Calculated properties

Compound; Case; Functional; Remark; ¹⁷O quadrupolar coupling constant C_Q [MHz]
amorphous InGaZnO₄ with a low mass density of 4.75 g cm⁻³; "O atom (bonded to 4 Zn; 3.71 Å from the defect) at an O vacancy holding two H (charge +2; as one H on metal and a hydroxyl; the missing O was bonded to 1 In and 3 Zn; nearest metals Zn at 1.9 Å, In at 1.9 Å, Zn at 2.0 Å, Zn at 3.1 Å and Zn at 3.2 Å)"; LAK on r2SCAN geometries; "such values missed their lab check; a learned potential made the glass"; -2.51